{"formula": "Ag3AuSb4Te4", "sg": "Cm", "xc": "HSE06", "remark": "doubtful: it relaxed to a cell whose proportions differ from the given one's by over 8%", "density of states within about 0.4 eV of the Fermi level [states/eV per atom]": 0.142, "energy of mixing from AgSbTe and AuSbTe in the C2/m structure [meV/atom]": 8.757}
{"formula": "NbFeNiGa", "sg": "I-4m2", "case": "neutral Fe-on-Nb antisite, 32-atom cell, from the pure elements", "xc": "PBEsol", "formation energy [eV]": 0.84}
{"formula": "Co2Pd3Ni2", "sg": "R3m", "xc": "PBEsol", "remark": "without LO-TO splitting", "highest zone-center phonon frequency [cm⁻¹]": 288}
{"formula": "WCoPt", "sg": "Imm2", "case": "neutral W-on-Pt antisite, 27-atom cell, μ_i = μ_i(pure element)", "xc": "PET-OMat-S (machine-learned potential)", "formation energy [eV]": 1.27}
{"formula": "Nb3Fe7CoAl", "sg": "P3m1", "case": "neutral Al-on-Fe antisite (next to 6 Fe), 36-atom cell, μ_i = μ_i(pure element)", "xc": "PBEsol", "remark": "not the ground state", "formation energy [eV]": -0.37}
{"formula": "ordered NbNiGe0.5Si0.5", "sg": "Pmc21", "xc": "PBEsol", "volume [Å³ per atom]": 13.6}
{"formula": "MoSi2-type Au2Al", "case": "Al-site Ga, 1 out of 16", "xc": "r2SCAN", "lattice constant a [Å]": 3.340, "lattice constant c [Å]": 8.830, "mean distance from the doped site to its 14 nearest neighbours [Å]": 2.968, "change in volume per atom [%]": 0.243}
{"formula": "As2SO", "sg": "P-1", "xc": "r2SCAN+D3(BJ)", "bulk modulus [GPa]": 21}
{"formula": "Zr3GeS2Se6", "sg": "P1", "xc": "rev-vdW-DF2", "formation energy [eV per atom]": -1.07}
{"formula": "4Hb-TaS2", "case": "Ta-site Ni (site 1 of 2), 8.33% Ni substitution", "xc": "rVV10", "remark": "doubtful", "net spin moment of the cell [μB]": 0.747}
{"formula": "TaSi2", "sg": "P3212", "case": "Si-site Mg, 1 out of 18", "xc": "r2SCAN", "density of states within about 0.4 eV of the Fermi level [states/eV per atom]": 0.268}
{"formula": "La3SnO3", "sg": "P-1", "case": "O-site As (site 3 of 3), 1 out of 12", "xc": "r2SCAN", "remark": "doubtful", "substitution energy [eV]": 4.35}
{"formula": "Sc3C2", "sg": "P-3m1", "case": "neutral vacant C site, simulation box of 35 atoms", "xc": "PBEsol", "density of states within about 0.4 eV of the Fermi level [states/eV per atom]": 0.524}
{"formula": "Ti2SiAsTe2", "sg": "P-4m2", "case": "two-dimensional (2D) nanosheet, 2L", "xc": "LDA", "density of states within about 0.2 eV of the Fermi level [states/eV per atom]": 0.363}
{"formula": "TaPt2", "sg": "Pnma", "xc": "PBEsol", "density of states within about 0.4 eV of the Fermi level [states/eV per atom]": 0.552, "shear modulus (Hill average) [GPa]": 103.6, "Young's modulus (Hill average) [GPa]": 276.5, "Poisson's ratio (Hill average)": 0.335, "longitudinal speed of sound in a polycrystal [km/s]": 4.540, "transverse speed of sound in a polycrystal [km/s]": 2.264}
{"formula": "Ge2C", "sg": "I41/amd", "case": "neutral Ge self-interstitial, C-rich limit, 30-atom supercell", "xc": "r2SCAN-L", "remark": "doubtful: it includes the strain energy of another functional's geometry", "formation energy [eV]": 2.14}
{"formula": "Ag4CuIn(110) slab", "sg": "P4/mmm", "case": "4.2 Å thick film", "xc": "r2SCAN", "work function [eV]": 4.36}
{"formula": "Ca3AsP2", "sg": "P-62m", "case": "As-site Ga, 1 out of 6", "xc": "PBEsol+SOC", "remark": "doubtful: the moment doesn't fit the electron count, so bands are partly filled on this k-mesh", "net spin moment of the cell [μB]": 1.75, "largest spin moment on one atom [μB]": 0.291, "largest orbital moment on one atom, in size [μB]": 0.006}
{"formula": "PtTeSe4", "sg": "P-1", "case": "two-dimensional (2D) nanosheet, 1-layer", "xc": "HSE06+D3(BJ)", "remark": "doubtful: it includes the strain energy of another functional's geometry", "formation energy [eV per atom]": 0.07}
{"formula": "K5AuCl4", "sg": "C2/m", "case": "(010) surface, 4.4 Å film", "xc": "PBEsol", "electron affinity [eV]": 1.44}
{"formula": "Ga2S2Te", "sg": "I41md", "xc": "PBEsol", "theoretical widest gap near the Fermi level [eV]": 1.994, "theoretical gap between filled and empty levels [eV]": 1.994}
{"formula": "Zr4CuC2N", "sg": "R-3m", "xc": "HSE06", "theoretical band gap [eV]": 0.00}
{"formula": "ordered In0.8Al0.2P0.8As0.2", "sg": "I-4m2", "case": "Al-site Zn, 1 out of 5", "xc": "rev-vdW-DF2", "theoretical widest gap near the Fermi level [eV]": 0.609, "theoretical gap between filled and empty levels [eV]": 0.000}
{"formula": "MnFe3Ni2(001) slab", "sg": "C2/m", "case": "5.2 Å thick film", "xc": "PBEsol+DMFT", "largest lasting moment of a d shell in the paramagnet [μB]": 3.673, "largest instantaneous moment of a d shell [μB]": 3.798}